Simulation summary

formula & symmetry & case & method & remark & result \\
\hline
SnSiC$_4$P$_8$ & P-43m & - & TM & - & density of states within about 0.4 eV of the Fermi energy 0.591 states/eV per atom \\
Si$_2$SbTe$_2$Se & Pm & keeping the Ge$_2$SbTe$_2$Se lattice & hybrid DFT (HSE06) & - & density of states within about 0.4 eV of the Fermi energy 0.185 states/eV per atom \\
Al$_8$Cu$_3$Ti & C222 & - & hybrid DFT (HSE06) & - & density of states within about 0.4 eV of the Fermi energy 0.291 states/eV per atom \\
Ag$_3$ZnCd$_6$Sr & Amm2 & - & hybrid DFT (HSE06) & - & density of states within about 0.4 eV of the Fermi energy 0.358 states/eV per atom \\
CuAg$_2$Sc$_3$ & P-3m1 & - & BLYP & - & density of states within about 0.4 eV of the Fermi energy 1.023 states/eV per atom \\
Sn$_3$TiS$_4$Se$_4$ & Pm & +3% strain along [010], no Poisson relaxation & rev-vdW-DF2 & - & density of states within about 0.4 eV of the Fermi energy 0.329 states/eV per atom; total energy per atom referenced to zero strain 6.212 meV per atom; uniaxial stress (+ tensile, − compressive) 2.661 GPa \\
AlC$_4$O$_2$F$_2$ & P-1 & - & DFT (r2SCAN) & - & density of states within about 0.4 eV of the Fermi energy 0.143 states/eV per atom \\
Zr$_3$HfSi$_8$ & P-1 & - & DFT-PBEsol & - & density of states within about 0.4 eV of the Fermi energy 0.263 states/eV per atom; E − E(Cm ordering) 0.094 meV per atom \\
GeSn$_8$C$_3$ & P3m1 & - & MS2 & - & density of states within about 0.4 eV of the Fermi energy 0.406 states/eV per atom \\
Pt$_{12}$LaB$_6$ & R-3m & keeping the LaCo$_{12}$B$_6$ lattice & DFT (r2SCAN) & - & density of states within about 0.4 eV of the Fermi energy 0.332 states/eV per atom \\
PdIrHf$_2$Si$_2$ & P2$_1$/m & - & optPBE-vdW & - & density of states within about 0.4 eV of the Fermi energy 0.521 states/eV per atom \\
Cu2ZnGaTe4 & Ama2 & - & v2-sregTM & - & density of states within about 0.4 eV of the Fermi energy 0.336 states/eV per atom \\
Sn$_6$Mn & Cmcm & - & r2SCAN+rVV10 & - & density of states within about 0.4 eV of the Fermi energy 0.530 states/eV per atom; spin polarisation of the electronic states near the Fermi level -6.90 %; maximum spin magnetic moment on a single atom 3.888 μB \\
IrMg$_3$O$_6$ & R-3 & - & vdW-DF-cx & doubtful: a missing or small moment may come from starting with too little spin, or none & density of states within about 0.4 eV of the Fermi energy 0.620 states/eV per atom \\
Cr$_2$Sc$_2$Ba$_3$As$_2$O$_5$ & I4/mmm & (100) biaxial strain, ε = -3% & DFT (r2SCAN) & - & density of states within about 0.4 eV of the Fermi energy 0.258 states/eV per atom; maximum spin magnetic moment on a single atom 3.407 μB; total energy per atom referenced to zero strain 12.84 meV per atom; mean in-plane normal stress in the tension-positive convention -4.067 GPa \\
MgLi$_3$Ir$_8$Ge$_4$ & I4/mmm & - & mBEEF & - & density of states within about 0.4 eV of the Fermi energy 0.228 states/eV per atom \\